Crystal  Case  Method  Remark  Result
disordered RuO2 adlayer on Ru(0001) with surface OH coverage of 3.8 per nm² (model of native RuOx on Ru)  RuO4 adsorbed, in-plane cell area 1.57 nm²  transition-state theory on r2SCAN+rVV10  not checked against measurements; a structure isn't fully relaxed; includes a rearrangement of the surface; its electronic state is in doubt; one patch of a glass that a learned potential made  Arrhenius activation energy for molecular desorption (250 °C) 2.42 eV; lg(A/s⁻¹) for desorption of the undissociated molecule, T = 250 °C 18.0; log10(k_des/s⁻¹) for molecular desorption at 150 °C -10.8; log10(k_des/s⁻¹) for molecular desorption at 250 °C -5.3; log10(k_des/s⁻¹) for molecular desorption at 350 °C -1.6; log10(k_des/s⁻¹) for molecular desorption at 450 °C 1.1
Si (Fd-3m) with As on 1.56% of the Si sites (7.7×10²⁰ cm⁻³)  periodic array of neutral dopants, at the undoped r2SCAN lattice, no spin-orbit coupling  DFT-r2SCAN  not checked against measurements  rms electron–defect scattering matrix element of the dopant multiplied by supercell volume Ω, for q = 0.58 Å⁻¹ at 0.04 eV from the conduction band edge 24 eV Å³
In-Ga-Zn oxide (amorphous, 3:1:2 metal atomic ratio)  Ga atom (bonded to 4 O; 2.92 Å from the defect) at interstitial H (charge -1; as H on metal; nearest metals In at 1.7 Å, Ga at 2.9 Å, In at 3.0 Å, In at 3.4 Å and In at 3.4 Å)  DFT-r2SCAN  not checked against measurements; a learned potential made the glass; usually not the lowest form at this charge; without the cell's charged background, about 0.2 eV higher per unit of positive charge; with the core hole its sign may differ  initial-state gallium 1s core-electron binding energy minus its mean value in the film without defects 0.16 eV; initial-state ΔBE(Ga 1s) vs. the same atom without the defect -0.15 eV
gaseous HfO  name: hafnium monoxide  B2GP-PLYP-D3(BJ)//ωB97X-D3(BJ)  this method's mean absolute error is over its lab check's limit  IP_ad 7.77 eV
amorphous SiO2 with 4.1 OH per nm²  reaction O-H* + Ru(tmm)(CO)3 → O-Ru(CO)3(tmm·H)* (Ru(tmm)(CO)3 = tricarbonyl(trimethylenemethane)ruthenium) at a full inhibitor layer of 1,2,4-triazole (bound by triazole + OH* → C2H2N3* + H2O; 3.4 per nm²), 1.45 nm² cell, gas at 10 Pa  transition-state theory on optB88-vdW//r2SCAN+rVV10  not checked against measurements; an unconfirmed saddle; one patch of a glass that a learned potential made; the slab has a lower form; with estimated vibrations  log10 of the rate constant from the adsorbed state in s⁻¹ at 250 °C -7.2
Al2O3 on GaN(0001)  Ga atom (bonded to 1 H at 1.76 Å and 4 N at 1.99 to 2.03 Å; bonded to the added H; 1.6 Å into the GaN from the interface at the N face (000-1) of GaN) at interstitial H (charge -1; 2.2 Å into the GaN from the interface at the N face (000-1) of GaN) in a stack  HSE06 ΔSCF  atoms' shifts narrowly missed their lab check; one small model of the interface; the glass has partly ordered  shift in the gallium 2p core-electron binding energy from its mean inside the pristine GaN -0.47 eV
gaseous Al(NMe3)  name: (trimethylamine)aluminium  binary-encounter-Bethe (BEB) theory on Hartree-Fock orbitals with an ωB97M-V threshold  not checked against measurements  Maxwellian EII rate coefficient at kT_e = 2 eV 7.7e-15 m³/s; Maxwellian EII rate coefficient at kT_e = 3 eV 2.2e-14 m³/s; Maxwellian EII rate coefficient at kT_e = 5 eV 6.3e-14 m³/s; Maxwellian EII rate coefficient at kT_e = 10 eV 1.8e-13 m³/s
C14 Laves phase LuOs2  monocrystalline, zero surface specularity, mean over crystallographic orientations  r2SCAN with spin–orbit coupling + a Boltzmann size-effect model  not checked against measurements; its bulk resistivity comes from a calculation that missed its lab check; the mean free path is too short for Boltzmann transport to be reliable  electrical resistivity at T = 295 K for a square cross-section interconnect line with 5 nm width 160 uOhm cm; electrical resistivity at T = 295 K for a square cross-section interconnect line with 10 nm width 145 uOhm cm; electrical resistivity at T = 295 K for a square cross-section interconnect line with 20 nm width 137 uOhm cm; electrical resistivity at T = 295 K for a square cross-section interconnect line with 50 nm width 133 uOhm cm